We ran rev-vdW-DF2+SOC on EuOBr (P4/nmm, No. 129) (+2.4% uniaxial strain parallel to [001]) and found that its N(E) within ~0.2 eV of EF is 1.755 states/eV per atom, its largest single-site spin moment (m_max) is 6.033 Bohr magnetons and its magnitude of the largest atomic orbital magnetic moment is 1.114 Bohr magnetons.